Formula  Symmetry  System  Method  Result
In4AlAs3Sb2  R3m  -  AM05  electronic DOS in a window of about ±0.2 eV centered on the Fermi energy 0.039 states/eV per atom
ScRhCuZn  F-43m  -  DFT (LDA)  electronic DOS in a window of about ±0.2 eV centered on the Fermi energy 0.568 states/eV per atom; mean carrier speed at the Fermi energy 5.023 10⁵ m/s
Zr2SSeTe2  Pm  -  BEEF-vdW  electronic DOS in a window of about ±0.2 eV centered on the Fermi energy 0.201 states/eV per atom
LaRu2Ge2  I4/mmm  using the LaCo2Ge2 cell parameters  DFT (LDA)  electronic DOS in a window of about ±0.2 eV centered on the Fermi energy 0.573 states/eV per atom
SnWMoSe6  Cm  -  optB88-vdW  electronic DOS in a window of about ±0.2 eV centered on the Fermi energy 0.341 states/eV per atom
AuBrCl  P21/m  -  rVV10+SOC  electronic DOS in a window of about ±0.2 eV centered on the Fermi energy 0.760 states/eV per atom
TiAuZnAl  F-43m  -  OFR2  electronic DOS in a window of about ±0.2 eV centered on the Fermi energy 0.754 states/eV per atom; mean carrier speed at the Fermi energy 2.743 10⁵ m/s
MoRu3Al2  Cmmm  -  DFT-PBEsol  electronic DOS in a window of about ±0.2 eV centered on the Fermi energy 0.360 states/eV per atom; Voigt–Reuss–Hill shear modulus 118.6 GPa; Hill-averaged Young's modulus 307.0 GPa; Drude plasma energy ħω_p averaged over directions 3.868 eV; ⟨ρλ⟩ (orientational average) 15.97 10⁻¹⁶ Ω m²; polycrystalline Poisson's ratio ν (Hill average) 0.294
In2Al2N3As  Pm  (001) plane strained biaxially by -2%  BLYP  electronic DOS in a window of about ±0.2 eV centered on the Fermi energy 0.202 states/eV per atom; strain energy per atom 7.154 meV per atom; mean in-plane normal stress in the tension-positive convention -3.396 GPa
Nb2MoCo  P4/mmm  uniaxial [001] strain of +1.2%  DFT (LDA)  electronic DOS in a window of about ±0.2 eV centered on the Fermi energy 1.000 states/eV per atom; mean carrier speed at the Fermi energy 2.895 10⁵ m/s; largest local spin magnetic moment μ_spin 0.000 μB
Pt6CdAg3  Pm  (010) plane strained biaxially by +0.75%  DFT-HSE06  electronic DOS in a window of about ±0.2 eV centered on the Fermi energy 0.417 states/eV per atom; strain energy per atom 1.609 meV per atom; mean in-plane normal stress in the tension-positive convention 2.349 GPa
Sc2ZnIn  P4/mmm  shear strain of +6.75% between the [100] and [001] directions  DFT (LDA)  electronic DOS in a window of about ±0.2 eV centered on the Fermi energy 0.780 states/eV per atom; mean carrier speed at the Fermi energy 2.645 10⁵ m/s; strain energy per atom 21.55 meV per atom; shear stress 5.308 GPa